| crystal | space group | method | result |
|---|---|---|---|
| AcCrPuO6 | #163 | r2SCAN+U | Cr atomic magnetic moment μ(Cr) 2.32 μ_B; Pu atomic magnetic moment μ(Pu) 2.36 μ_B; O atomic magnetic moment μ(O) -0.09 μ_B |
| SrPuO2(SeO3)2 | #2 | DFT (r2SCAN) | Pu atomic magnetic moment μ(Pu) 1.64 μ_B |
| Ba8Ag2Al | Cm | DFT (r2SCAN) | Al atomic magnetic moment μ(Al) -0.13 μ_B |
| RbMgPuBr6 | P-31c | r2SCAN+U | Pu atomic magnetic moment μ(Pu) 4.81 μ_B |
| CuMoTeO6 | P-421m | r2SCAN+rVV10 | Cu atomic magnetic moment μ(Cu) 0.71 μ_B |
| FeNi2Pt6 | P42/mnm | DFT (r2SCAN) | Fe atomic magnetic moment μ(Fe) 3.47 μ_B; Ni atomic magnetic moment μ(Ni) 0.99 μ_B |
| BaCuCrF7 | #9 | r2SCAN+U | Cu atomic magnetic moment μ(Cu) -0.80 μ_B; Cr atomic magnetic moment μ(Cr) 2.36 μ_B |
| La8Ru2Zn | #12 | DFT (r2SCAN) | Ru atomic magnetic moment μ(Ru) 0.03 μ_B |
| Co3Rh | Pmm2 | DFT (r2SCAN) | Rh atomic magnetic moment μ(Rh) 0.84 μ_B |
| KCoFe2Br8 | P1 | r2SCAN+U+rVV10 | Co atomic magnetic moment μ(Co) -2.62 μ_B |
| Ti3Nb2Mn | #11 | DFT (r2SCAN) | Mn atomic magnetic moment μ(Mn) -3.20 μ_B |
| Y3Sc3IrSi2 | #189 | DFT (r2SCAN) | Y atomic magnetic moment μ(Y) 0.10 μ_B; Sc atomic magnetic moment μ(Sc) 0.14 μ_B; Si atomic magnetic moment μ(Si) -0.03 μ_B |
| Ba2CdReO6 | Fm-3m | DFT (r2SCAN) | Re atomic magnetic moment μ(Re) 0.44 μ_B |
| ordered Zr0.8Ti0.2Fe | #123 | DFT (r2SCAN) | Ti atomic magnetic moment μ(Ti) -1.04 μ_B |
| K3Np2PuSe6 | #12 | r2SCAN+rVV10 | Np atomic magnetic moment μ(Np) 3.74 μ_B; Pu atomic magnetic moment μ(Pu) 4.88 μ_B |
| Np(BH4)4 | P42/nmc | r2SCAN+rVV10 | Np atomic magnetic moment μ(Np) 2.58 μ_B |